Computed values

We ran r2SCAN on CaLaPd₄Sn₂ (P6̄m2) and found that its Ca-3d N(E_F) per eV per Ca atom is 0.28, its La-5d N(E_F) per eV per La atom is 0.74, its La-4f N(E_F) per eV per La atom is 0.079, its Pd-4d N(E_F) per eV per Pd atom is 0.24, its Sn-5s N(E_F) per eV per Sn atom is 0.032 and its Sn-5p N(E_F) per eV per Sn atom is 0.77.